First-principles data

We ran r²SCAN on Zr2NiIr (#38) and found that its hyperbolic bandwidth is 0.00 eV and its avg. Im ε_inter for λ from 800 to 2500 nm is 42.
When LaYNiPd (#38) is calculated with r²SCAN, the hyperbolic bandwidth is 0.00 eV and the avg. Im ε_inter for λ from 800 to 2500 nm is 28.
We ran r²SCAN on SnTa3S6 (#193) and found that its hyperbolic bandwidth is 0.19 eV and its avg. Im ε_inter for λ from 800 to 2500 nm is 2.5.
When Ca4Sb2N (#139) is calculated with r2SCAN+rVV10, the hyperbolic bandwidth is 0.02 eV and the avg. Im ε_inter for λ from 800 to 2500 nm is 9.0.
When CaZr4S8 (#12) is calculated with r²SCAN, the hyperbolic bandwidth is 0.98 eV and the avg. Im ε_inter for λ from 800 to 2500 nm is 0.63.
When YNi2CuGa4 (#166) is calculated with r²SCAN, the hyperbolic bandwidth is 0.00 eV and the avg. Im ε_inter for λ from 800 to 2500 nm is 34.
When YAcCu2Ge2 (#164) is calculated with r²SCAN, the hyperbolic bandwidth is 0.00 eV and the avg. Im ε_inter for λ from 800 to 2500 nm is 23.
When La2ScSn (#123) is calculated with r²SCAN, the hyperbolic bandwidth is 0.00 eV and the avg. Im ε_inter for λ from 800 to 2500 nm is 39.
When Ca3Pd8Sb (#160) is calculated with r²SCAN, the hyperbolic bandwidth is 0.00 eV and the avg. Im ε_inter for λ from 800 to 2500 nm is 36.
We ran r²SCAN on Mg2Rh3In2 (#166) and found that its hyperbolic bandwidth is 0.00 eV and its avg. Im ε_inter for λ from 800 to 2500 nm is 32.
When C14 TbMg2 is calculated with r²SCAN, the hyperbolic bandwidth is 0.00 eV and the avg. Im ε_inter for λ from 800 to 2500 nm is 42.
When Sc4RhIr3 (#139) is calculated with r²SCAN, the hyperbolic bandwidth is 0.00 eV and the avg. Im ε_inter for λ from 800 to 2500 nm is 59.
When zirconium nitride (ZrN) (#194) is calculated with r²SCAN, the hyperbolic bandwidth is 0.26 eV and the avg. Im ε_inter for λ from 800 to 2500 nm is 6.2.
When ScAuIn (#194) is calculated with r²SCAN, the hyperbolic bandwidth is 0.00 eV and the avg. Im ε_inter for λ from 800 to 2500 nm is 22.
We ran r²SCAN on Ca2Al (#62) and found that its hyperbolic bandwidth is 0.00 eV and its avg. Im ε_inter for λ from 800 to 2500 nm is 33.
We ran r²SCAN on MgPdIn2 (#63) and found that its hyperbolic bandwidth is 0.00 eV and its avg. Im ε_inter for λ from 800 to 2500 nm is 34.
We ran r²SCAN on CaCu5Si2 (Immm) and found that its hyperbolic bandwidth is 0.00 eV and its avg. Im ε_inter for λ from 800 to 2500 nm is 28.
We ran r²SCAN on LaScPt (#129) and found that its hyperbolic bandwidth is 0.00 eV and its avg. Im ε_inter for λ from 800 to 2500 nm is 20.
We ran r²SCAN on Pd2SbTe2 (#12) and found that its hyperbolic bandwidth is 0.00 eV and its avg. Im ε_inter for λ from 800 to 2500 nm is 43.
When Ca3Ir4Ge4 (#71) is calculated with r²SCAN, the hyperbolic bandwidth is 0.14 eV and the avg. Im ε_inter for λ from 800 to 2500 nm is 31.
When Ni2RhP (#63) is calculated with r²SCAN, the hyperbolic bandwidth is 0.00 eV and the avg. Im ε_inter for λ from 800 to 2500 nm is 47.
We ran r²SCAN on LaYZn2Ga2 (#164) and found that its hyperbolic bandwidth is 0.00 eV and its avg. Im ε_inter for λ from 800 to 2500 nm is 29.
We ran r2SCAN+rVV10 on LaIn2Bi (#123) and found that its hyperbolic bandwidth is 0.00 eV and its avg. Im ε_inter for λ from 800 to 2500 nm is 44.
We ran r²SCAN on Y2NiPt2 (Immm) and found that its hyperbolic bandwidth is 0.00 eV and its avg. Im ε_inter for λ from 800 to 2500 nm is 32.
When Ca3NiCu2Al6 (#166) is calculated with r²SCAN, the hyperbolic bandwidth is 0.00 eV and the avg. Im ε_inter for λ from 800 to 2500 nm is 35.
When AgAlSbS4 (#74) is calculated with r²SCAN, the hyperbolic bandwidth is 0.04 eV and the avg. Im ε_inter for λ from 800 to 2500 nm is 1.3.
We ran r²SCAN on La2Ga4Al3 (#64) and found that its hyperbolic bandwidth is 0.00 eV and its avg. Im ε_inter for λ from 800 to 2500 nm is 54.
We ran r²SCAN on Ca2Zn6In (P-3m1) and found that its hyperbolic bandwidth is 0.00 eV and its avg. Im ε_inter for λ from 800 to 2500 nm is 61.
We ran r²SCAN on Sc2AgZn3 (#25) and found that its hyperbolic bandwidth is 0.00 eV and its avg. Im ε_inter for λ from 800 to 2500 nm is 35.
We ran r2SCAN+rVV10 on La6SnS5 (#12) and found that its hyperbolic bandwidth is 0.00 eV and its avg. Im ε_inter for λ from 800 to 2500 nm is 9.9.
We ran r²SCAN on Rh2AuZn3 (Cmmm) and found that its hyperbolic bandwidth is 0.00 eV and its avg. Im ε_inter for λ from 800 to 2500 nm is 32.
We ran r²SCAN on Ca2Rh12Si7 (P-6) and found that its hyperbolic bandwidth is 0.00 eV and its avg. Im ε_inter for λ from 800 to 2500 nm is 44.